Computed values

We ran r2SCAN+rVV10 on polar orthorhombic (Pca21) ZrO2 with Ce on 12.5% of the cation sites, with the dopants filling adjacent cation planes in turn, normal to the polar phase's c axis (stress-free, Zr28Ce4O64 cell, uniform polarization reversal with oxygen crossing the cation planes, through Pbcm) (remark: this method missed its lab check; real films switch at far lower fields) and found that its intrinsic coercive field from the path's steepest slope (forward) is 12.7 MV/cm and its intrinsic coercive field from the path's steepest slope (backward) is 12.7 MV/cm. We ran DFT (LDA) on wurtzite Al0.75Sc0.25N with 8.33% Ga on the cation sublattice (Al32Sc12Ga4N48 SQS (one configuration), (0001) film strained biaxially by -2%, homogeneous +P to -P or reverse switching through the layered hexagonal structure) (remark: the same calculation in r2SCAN+rVV10 missed its lab check; real films switch at far lower fields) and found that its intrinsic coercive field from the path's steepest slope (forward) is 34.8 MV/cm and its intrinsic coercive field from the path's steepest slope (backward) is 34.3 MV/cm. When polar Pca2₁ HfO2 with cation-site fractions of 6.25% Gd and 6.25% Nb (stress-free, one Hf28Gd2Nb2O64 SQS, homogeneous ferroelectric reversal, oxygen shifting across the cation planes via the Pbcm phase) is calculated with DFT (LDA) (remark: the same calculation in r2SCAN+rVV10 missed its lab check; real films switch at far lower fields), the intrinsic coercive field from the path's steepest slope (forward) is 18.3 MV/cm and the intrinsic coercive field from the path's steepest slope (backward) is 18.1 MV/cm. When polar orthorhombic (Pca21) HfO2 ((101) film, ε_biax = +1%, homogeneous ferroelectric switching with a tetragonal intermediate structure) is calculated with DFT (LDA) (remark: the same calculation in r2SCAN+rVV10 missed its lab check; real films switch at far lower fields), the intrinsic coercive field from the path's steepest slope (forward) is 18.6 MV/cm and the intrinsic coercive field from the path's steepest slope (backward) is 18.4 MV/cm. We ran DFT-r2SCAN on polar orthorhombic (Pca21) HfO2 with Y on 3.12% of the cation sites and Ta on 3.12% of the cation sites (stress-free, one quasi-random Hf30YTaO64 cell, uniform polarization reversal with the polar and spacer layers swapping roles) (remark: the same calculation in r2SCAN+rVV10 missed its lab check; another path to the same state is lower; real films switch at far lower fields) and found that its intrinsic coercive field from the path's steepest slope (forward) is 17.7 MV/cm and its intrinsic coercive field from the path's steepest slope (backward) is 16.5 MV/cm. When polar Pca2₁ HfO2 with cation-site fractions of 6.25% Sc and 6.25% Nb (fully relaxed at zero stress, one Hf28Sc2Nb2O64 special quasirandom structure, uniform switching path that exchanges the polar and spacer layers) is calculated with DFT (LDA) (remark: the same calculation in r2SCAN+rVV10 missed its lab check; another path to the same state is lower; real films switch at far lower fields), the intrinsic coercive field from the path's steepest slope (forward) is 20.6 MV/cm and the intrinsic coercive field from the path's steepest slope (backward) is 20.4 MV/cm. We ran DFT (LDA) on polar orthorhombic (Pca21) HfO2 with Ti on 6.25% of the cation sites ((111) film at +3% biaxial strain, one quasi-random Hf30Ti2O64 cell, uniform polarization reversal with oxygen crossing the cation planes, through Pbcm) (remark: the same calculation in r2SCAN+rVV10 missed its lab check; real films switch at far lower fields) and found that its intrinsic coercive field from the path's steepest slope (forward) is 17.7 MV/cm and its intrinsic coercive field from the path's steepest slope (backward) is 18.7 MV/cm. When Pca2₁ Hf0.5Zr0.5O2 with 25% Ce on the cation sites (fully relaxed, one Hf12Zr12Ce8O64 SQS, uniform switching through the tetragonal P4_2/nmc structure) is calculated with r2SCAN+rVV10 (remark: this method missed its lab check; real films switch at far lower fields), the intrinsic coercive field from the path's steepest slope (forward) is 5.5 MV/cm and the intrinsic coercive field from the path's steepest slope (backward) is 4.1 MV/cm.